PET-OMat-S (machine-learned potential) predicts that CdHgZnSe3 (Pmm2, #25) has an average volume per atom of 27.9 Å^3/atom.
r²SCAN+D3(BJ) predicts that InGaS2 (R3m, #160) has an average volume per atom of 23.8 Å^3/atom.
SCAN predicts that AlBNP (P3m1, #156) (uniaxial strain ε = -2% along [1-100]) has an average volume per atom of 11.2 Å^3/atom.
SG4 predicts that LiInSeTe (R3m) has an average volume per atom of 28.8 Å^3/atom.
r2SCAN predicts that Ba2SrP2O6 (C2/m) has an average volume per atom of 15.8 Å^3/atom.
HSE06 predicts that CuHg2AlS4 (I-4, #82) has an average volume per atom of 22.0 Å^3/atom.
r2SCAN gives FrCsPtH2 (Cmcm) an average volume per atom of 27.1 Å^3/atom.
PBEsol gives Zr2VC3 (P-3m1) an average volume per atom of 11.3 Å^3/atom.